DFT results

1. Ag2SbTe2Se in Cmc21, (110) surface, 12.4 Å film: PBEsol surface energy 0.21 J/m²
2. AuSn5P4 in I4/mmm, (100) slab, d_slab = 3.9 Å: PBEsol surface energy 0.53 J/m²
3. CuNi3Sn2Sb in Cm, (010) slab, d_slab = 9.9 Å: HSE06 (remark: doubtful: it includes the strain energy of another functional's geometry) surface energy 1.33 J/m²
4. CoGe2 (cobalt digermanide) in C2/m, (100) slab, d_slab = 7.2 Å: PBEsol surface energy 1.25 J/m²
5. ordered In0.5Al0.5Sb in R3m, (11-20) slab, d_slab = 6.7 Å: PET-OMat-S+D3(BJ) (machine-learned potential) surface energy 0.62 J/m²
6. CrAs2 (chromium diarsenide) in Cmc21, (010) slab, d_slab = 17.0 Å: rSCAN (remark: doubtful: it includes the strain energy of another functional's geometry) surface energy 0.89 J/m²
7. Ti2MoGe6 in C222, (001) surface, 6.7 Å film: r²SCAN surface energy 1.59 J/m²
8. FeSi2 (iron disilicide) in P4/mmm, (101) slab, d_slab = 9.5 Å: r²SCAN surface energy 1.68 J/m²
9. α-zirconium monosilicide in Pnma, (110) slab, d_slab = 9.9 Å: r²SCAN surface energy 1.87 J/m²
10. VPdAu in I4mm, (110) surface, 9.7 Å film: HSE06 (remark: doubtful: it includes the strain energy of another functional's geometry) surface energy 1.57 J/m²
11. ordered Ga0.25Al0.75P0.25Sb0.75 in R3m, (11-20) slab, d_slab = 8.5 Å: PET-OMat-S (machine-learned potential) surface energy 0.48 J/m²
12. Sn2SSe2Te in Imm2, (110) surface, 5.4 Å film: N12 (remark: doubtful: it includes the strain energy of another functional's geometry) surface energy 0.14 J/m²
13. CrPdAs in P-62m, (10-10) surface, 22.4 Å film: r²SCAN surface energy 1.02 J/m²
14. Rh2NiIn3 in P-3m1, (10-10) slab, d_slab = 11.6 Å: WC (remark: doubtful: it includes the strain energy of another functional's geometry) surface energy 1.45 J/m²
15. YB in Cmcm, (100) slab, d_slab = 7.0 Å: HSE06 (remark: doubtful: it includes the strain energy of another functional's geometry) surface energy 1.70 J/m²
16. Zr4AuAs in P4/mcc, (101) slab, d_slab = 6.3 Å: r2SCAN+SOC (remark: doubtful: it includes the strain energy of another functional's geometry) surface energy 1.66 J/m²
17. Mg4La2AuAg in Amm2, (110) slab, d_slab = 4.0 Å: WC (remark: doubtful: it includes the strain energy of another functional's geometry) surface energy 1.15 J/m²
18. VPd2NiGe2 in P21/m, (001) surface, 21.6 Å film: PET-OMat-S (machine-learned potential) surface energy 1.65 J/m²
19. Ti3MoGa2 in Cmmm, (100) slab, d_slab = 4.3 Å: PBEsol surface energy 2.12 J/m²
20. AgCuAl in I4mm, (100) surface, 6.3 Å film: LDA (remark: doubtful: it includes the strain energy of another functional's geometry) surface energy 1.61 J/m²
21. ScZrRh2 in Fm-3m, (110) surface, 6.8 Å film: r²SCAN surface energy 1.62 J/m²
22. TaIr in Pmma, (001) slab, d_slab = 14.4 Å: HSE12s (remark: doubtful: it includes the strain energy of another functional's geometry) surface energy 2.66 J/m²
23. SrCuSn2 in Cmcm, (001) slab, d_slab = 9.0 Å: PET-OMat-S (machine-learned potential) surface energy 0.61 J/m²
24. YPd4Sb2 in P42/mnm, (001) surface, 10.8 Å film: r²SCAN surface energy 1.21 J/m²
25. ordered Cd0.4Zn0.6S0.4Se0.6 in R3m, (11-20) slab, d_slab = 6.0 Å: HSE06 surface energy 0.36 J/m²
26. Ti3Mo2Pt in P4/mmm, (110) slab, d_slab = 8.9 Å: PBEsol surface energy 2.35 J/m²
27. Mg2Y in I41/amd, (001) slab, d_slab = 20.6 Å: LDA (remark: doubtful: it includes the strain energy of another functional's geometry) surface energy 1.00 J/m²
28. W3MoC4 in Imm2, (100) surface, 5.8 Å film: r²SCAN surface energy 3.90 J/m²
29. Sr2Ag2Ge in C2/c, (010) slab, d_slab = 11.9 Å: PBEsol surface energy 0.76 J/m²
30. LaNiAu2 in Cmcm, (001) slab, d_slab = 15.0 Å: HISS (remark: doubtful: it includes the strain energy of another functional's geometry) surface energy 1.18 J/m²
31. PbSn4SeTe4 in I4/mmm, (100) slab, d_slab = 8.8 Å: rev-vdW-DF2 (remark: doubtful: it includes the strain energy of another functional's geometry) surface energy 0.37 J/m²
32. Mg2CdSe2Te in Cmc21, (100) surface, 19.6 Å film: PBEsol+D3 (remark: doubtful: it includes the strain energy of another functional's geometry) surface energy 0.62 J/m²